Compound	Method	Remark	Energy change on moving the defect from bulk TaN to the boundary (negative if energetically favourable) [eV]
diffusion of the pair of substitutional Cu and a vacancy on Ta sites along the (10-13) twin boundary in WC-type TaN	RPBE	not checked against measurements; not relaxed in its magnetic state	-2.69